Q: What does MEAM (force field) give for beta-Co (Fmmm symmetry prior to relaxation)?
A: The structural energy difference ΔE relative to the bcc phase is -43.68 meV atom⁻¹.